{"compound": "CsPt2Ge2", "space_group": "I4/mmm", "method": "PBE", "magnetic moment [μB per atom]": 0.00}
{"compound": "cubic BaSnO3", "space_group": "Pm-3m", "system": "element: O, temperature: 1200, vacancies: 2", "method": "PET-MAD, by classical dynamics", "activation energy of O's diffusion with 2% of its sites empty, in dynamics under a universal potential [eV]": 0.78}
{"compound": "Au3NbSe4", "space_group": "P-43m", "method": "the study of doping limits (r²SCAN+rVV10, against HSE06's band edges)", "n-type doping limit below the conduction-band bottom [eV]": 0.85, "p-type doping limit above the valence-band top [eV]": -0.58, "lower doping limit [eV]": -0.58}
{"compound": "RhSbF8", "space_group": "C2/m", "system": "(001) surface, another cut", "method": "r²SCAN+rVV10", "remark": "may be polar", "surface energy [J/m²]": 0.65}
{"compound": "Na2PbHg3Cl12", "space_group": "C2/m", "method": "HSE06+D3", "computed band gap [eV]": 2.64}
{"compound": "RbInO2", "space_group": "R-3m", "method": "r2SCAN", "formation energy [eV per atom]": -1.74}
{"compound": "surface with Cl–Si(O)(O)–S–Si–OH dimers at an applied strain of −1.2%", "method": "VASP (PBE, half hole)", "O 1s shift [eV]": -0.09, "Si 2p shift of the right atom [eV]": 1.42}
{"compound": "KTeO2F", "space_group": "P1", "method": "r2SCAN", "hole self-trapping energy [eV]": 0.76, "depth of the self-trapped hole's level [eV]": 2.39}